Simulation summary

r²SCAN ΔSCF on r²SCAN+rVV10 geometries predicts that a C atom (bonded to H and 2 C; one of 5 alike) of intact adsorbed aniline on bare β-Ga2O3 (010) surface (surface coverage 0.73 nm⁻²) (remark: its lab check passed, but had no case like this; the surface is metastable, as it has a lower form) has a C 1s core ionization energy (relative to the vacuum level of the surface with no adsorbate, calibrated using one experimental peak) of 290.99 eV.

rev-vdW-DF2 predicts that the band of the Si-O stretch of OH bonded to Si (the higher in wavenumber of 2 such; one mode per cell) at the reacting site before the step Hf-O-H* + SiMe3(NMe2) → Hf-O-SiMe3* + HNMe2 (earlier: HfCl4 binds at O-H and loses Cl as HCl, then H2O replaces the grafted group's Cl with OH, releasing HCl (three times)) on hydroxylated α-cristobalite SiO2(101) (single silanols, 4.9 OH/nm²) (1.6 nm² surface cell) (remark: not checked against measurements) has an IR intensity per cell with the field normal to the surface of 70 km/mol.

HISS predicts that a defect pair of Si incorporated on the Al sublattice and a vacant N site in wurtzite AlN (total spin moment of 1 μB in the -1 charge state and 0 μB in the -2 charge state, with a metastable structure in the -1 charge state) (remark: one charge is never the lowest (negative U); such values missed their lab check) has an E_rel (q = -1, from the q = -2 geometry) of 1.22 eV, a mean number of phonons emitted (Huang–Rhys factor) on relaxing in charge state -1 from the charge -2 geometry of 24, a ħω_eff, charge state q = -1, along the -1/-2 configuration coordinate of 45 meV, an E_rel (q = -2, from the q = -1 geometry) of 1.06 eV, a mean number of phonons emitted (Huang–Rhys factor) on relaxing in charge state -2 from the charge -1 geometry of 26 and a ħω_eff, charge state q = -2, along the -1/-2 configuration coordinate of 35 meV.

DFT-r2SCAN gives interfacial Au in the Cu(111)/N-TaN(0001) coincidence interface (N-terminated TaN, WC structure type) (1 solute per 0.66 nm², 4:3 surface unit cell match, twist angle 30°, TaN strain -0.6% and -0.6%) (remark: this method missed its lab check; an idealized interface, with no sites tried inside the TaN; the fracture surfaces are metastable; the host has moments that may be an artifact) a ΔW_sep per solute atom (Rice-Wang), solute on the Cu fracture surface, negative for embrittlement of -0.61 eV and a ΔW_sep (solute on the Cu fracture surface) of -0.15 J/m^2.

RPBE//rev-vdW-DF2 gives the reaction Ir(hfac)(CO)2* → Ir(CF3C(O)CC(CF3)O)(CO)2* + H* on Ir(100) (hfac: hexafluoroacetylacetonate) (remark: this method puts whole depositions too far uphill) a surface reaction energy ΔE, each adsorbate in its own cell of -0.29 eV.

RPBE gives a near-interface O vacancy in polar-face SiO2/4H-SiC interface model 3 (1.9 Å into the amorphous SiO2 from interface 1, the Si face, (0001), of 4H-SiC against SiO2, total charge 0, reaction: Si-Si + H2 → Si-H + H-Si) (remark: one path at one site in one model; not checked against measurements) a barrier height for the reverse reaction of 2.28 eV.

r²SCAN+rVV10 gives the etch step (*Si)2(*SiCl)SiCl → the surface without it + SiCl2(g) (SiCl2 leaving, with its neighbour's Cl; doped with As; As in place of a subsurface Si, two bonds from the site) on Cl-Si(100) surface (2×1, 1 Cl on each dimer atom) (cell area 1.18 nm²) (remark: the saddle covers only part of the step) a Si-Cl distance at the transition state (a bond that the reaction forms) of 2.31 Å, a silicon–chlorine separation in the transition state for the bond that breaks of 2.76 Å, a Si-Si distance at the transition state (a bond that the reaction breaks, shortest of 3) of 2.36 Å and a Si-Si distance at the transition state (a bond that the reaction breaks, longest of 3) of 2.42 Å.

r²SCAN on r²SCAN+rVV10 geometries predicts that an O atom (bonded to Ru; one of 3 alike) of intact adsorbed RuO4 on hydroxylated m-HfO2(001) at a bridging OH coverage of 7.6 nm⁻² (surface coverage 0.95 nm⁻²) has a spread of initial-state O 1s binding-energy shifts over like sites (maximum minus minimum) of 0.20 eV.

RPBE gives C11b MoSi2 with S substituted on Si sites at the (103)[010] symmetric tilt grain boundary (0.99 nm² per solute atom) (remark: not checked against measurements) an E_seg,min (from a substitutional site in bulk MoSi2, negative if bound) of -0.31 eV.

rev-vdW-DF2 predicts that subsurface interstitial B under the Si/Ti-terminated TiSi(210) surface (axes b < c < a, 1.0 B atoms/nm², most stable site up to 2.15 Å deep) (remark: run without spin, though it may be magnetic; a host atom moved far off its site) has a maximum relaxation distance of any host atom of 1.44 Å and a host-lattice strain energy of 1.77 eV.

DD-r²SCAN predicts that a defect pair of Sc incorporated on the Si sublattice and a native C interstitial in 4H-SiC (No. 186) (Si(k) site, total magnetization 0 μ_B (q = +3) and 1 μ_B (q = +2)) (remark: the same atoms are lower as another defect; one charge is never the lowest (negative U); an unsure charge correction; such values missed their lab check) has an E_rel (q = +3, from the q = +2 geometry) of 0.52 eV, a mean number of phonons emitted (Huang–Rhys factor) on relaxing in charge state +3 from the charge +2 geometry of 7.1, a ħω_eff, charge state q = +3, along the +3/+2 configuration coordinate of 68 meV, an E_rel (q = +2, from the q = +3 geometry) of 0.53 eV, a mean number of phonons emitted (Huang–Rhys factor) on relaxing in charge state +2 from the charge +3 geometry of 7.1 and a ħω_eff, charge state q = +2, along the +3/+2 configuration coordinate of 68 meV.

DFT-r2SCAN gives a Ga atom (bonded to 4 O; 4.00 Å from the defect) at an O vacancy holding two H (charge 0; as two H on metals; the missing O was bonded to 2 In and 2 Zn; nearest metals Zn at 1.8 Å, In at 2.2 Å, In at 2.4 Å, Zn at 2.6 Å and Ga at 3.3 Å) in amorphous In-Ga-Zn-O (In:Ga:Zn = 1:1:2) (remark: not checked against measurements; a learned potential made the glass; with the core hole its sign may differ) a Ga 1s binding energy shift in the initial-state approximation, relative to the Ga mean in the pristine film of -0.03 eV and an initial-state Ga 1s core-level binding energy shift relative to the same atom in the defect-free structure of 0.16 eV.

rev-vdW-DF2 predicts that gaseous Al(C8H7F3NO2)3 (C8H7F3NO2 has SMILES Cc1nc(C=C([O-])C(F)(F)F)oc1C) (from the crystal with space group Pbca, 8 formula units per primitive cell) has a permanent dipole moment of 9.01 D, an Al-O bond length (avg.) of 1.875 Å and an Al-N bond length (avg.) of 2.041 Å.

DFT-HSE06 gives Cd incorporated on the Si sublattice in zinc blende Si0.5Ge0.5 (an ordered alloy, charge 0, spin 1, about C3v symmetry, nucleus: Ge with 3 Si at 2.36 to 2.38 Å and 1 Cd at 2.60 Å, with the most spin, mean of 3 alike) (remark: the ground state is unsure; probably depends on the cell's size; the isotropic part lacks core polarization) an isotropic ⁷³Ge hyperfine constant of -11.5 MHz and an anisotropic ⁷³Ge hyperfine coupling constant b (A∥ = a + 2b) of -6.61 MHz.

ωB97X-D3(BJ) predicts that the reactant complex of the gas-phase abstraction SiH(N(CH3)2)3 + Br → SiH(N(CH2)(CH3))(N(CH3)2)2 + HBr (doublet) has a C–H distance (bond broken in the reaction) of 1.10 Å, a Mayer bond order of the C–H bond broken in the reaction of 0.95, a Br-H bond distance (bond that forms during the reaction) of 3.03 Å and a MBO(Br–H) for the bond formed during the reaction of 0.00.

r²SCAN on HSE06 geometries predicts that a defect pair of F incorporated on the O sublattice and F incorporated on the O sublattice in zircon-type ZrSiO4 (charge +1, spin 1/2, about C2 symmetry, nucleus: Zr with 6 O at 2.14 to 2.33 Å and 2 F at 2.32 Å, with the most spin) (remark: hardly checked against measurements for such a metal; this charge is never the stable one; much of the isotropic part may be the PAW potential's error; the isotropic part is numerically unsure by about 3 MHz; the orbital term is left out, and may be large; the isotropic part lacks core polarization; in a test radical the isotropic part was over 25% off the all-electron value) has an isotropic ⁹¹Zr HFCC of 188 MHz.

PBEsol ΔSCF on r²SCAN+rVV10 geometries predicts that a surface O atom (bonded to Al, and to W of the adsorbate; 0.8 Å above the adsorbate-free surface's top heavy atom) beside intact adsorbed WOCl4 on bare α-Al2O3(0001) (coverage 0.73 per nm²) (remark: its lab check passed, but had no case like this; partly dissociated, with a bond stretched by over 18%; at best metastable, as a reacted form is lower; a bond of the surface opens; less sure, as electrons probably drifted into a level that the hole pulls down) has an O 1s core ionization energy (relative to the vacuum level of the surface with no adsorbate, calibrated using one experimental peak) of 537.03 eV and an O 1s binding energy shift relative to the substrate peak of 1.57 eV.

r²SCAN+rVV10 gives the reaction GeCl2(g) → GeCl2* (addition to dangling bonds; the Ge atom bridges the two sites) at two bonded surface atoms (bare Ge and bare Ge) on otherwise H-covered Ge(110) (1.36 nm² cell) (remark: not checked against measurements; one of the step's bonds has already formed) an adsorption energy prior to reaction, negative for binding of -0.93 eV.

rev-vdW-DF2 gives the reaction Rh(acac)(cod)* + O* → Rh(CH3C(O)CHC(CH2)O)(cod)* + OH* on Rh(111) precovered with 5.1 O per nm² (1.57 nm² cell, acac: acetylacetonate, cod: 1,5-cyclooctadiene) (remark: this method missed its lab check on clean surfaces' barriers) an Ea relative to separately adsorbed reactants of 0.75 eV.

r²SCAN+rVV10 predicts that the ligand transfer F* + SiCl3(CH3) → Cl* + SiFCl2(CH3), which hands Cl to a top La atom (originally bonded to 9 F) on LaF3(0001) surface (1.33 nm² supercell) (remark: this method missed its lab check on barriers; other bonds change too) has an activation barrier relative to the adsorbed state of 0.26 eV, a TS energy relative to separated reactants of -0.38 eV, a reverse reaction barrier with the products still adsorbed of 0.95 eV and an overall activation barrier including product desorption (maximum energy increase from any state to a subsequent one) of 0.71 eV.

DFT-r2SCAN predicts that Mn substituting for Si at the B20 CoSi(001)/O-terminated α-quartz SiO2(0001) coincidence interface (solute on the most open Si site, one per 1.54 nm², 8:7 cell match, 0° rotation, SiO2 strain 2.9% and 1.8%) (remark: not checked against measurements; an idealized interface, with no sites tried inside the SiO2; the partner has distorted; r2SCAN probably overstates its magnetism; the host has moments that may be an artifact; the interface was relaxed in a higher electronic state) has a bulk-to-segregation-site energy difference for the solute, substitutional in bulk CoSi as reference (negative = exothermic segregation) of -0.79 eV.

optB88-vdW//rev-vdW-DF2 predicts that AlH2 surface species on a Ni2Al3(10-11) slab with aluminum termination (remark: the same calculation in rev-vdW-DF2 missed its lab check) has an E_f relative to Al(s) and H2(g) of -0.66 eV.

DFT-HSE06 gives O on N's site next to interstitial O in β-Si3N4 (P63/m) (on the N site with 3 Si neighbours at a mean 1.73 Å, net spin 1 μB at charge 0 and 0 μB at charge -1) (remark: from an extrapolated curve; such values missed their lab check) an E_rel (q = 0, from the q = -1 geometry) of 1.46 eV and a mean number of phonons emitted (Huang–Rhys factor) on relaxing in charge state 0 from the charge -1 geometry of 33.

DFT-HSE06 gives a defect pair of N incorporated on the O sublattice and N incorporated on the O sublattice in c-In2O3 (charge +2, spin 1, about C2 symmetry, nucleus: O with 4 In at 2.16 to 2.23 Å, 2.83 Å from the atom with the most spin, mean of 2 alike) a spin-up minus spin-down p occupation in the atom's PAW sphere of 0.020 electrons.